DFT results

rev-vdW-DF2 predicts that HfCuSiAs (space group P4/nmm) has an average volume per atom of 15.9 Å³ per atom.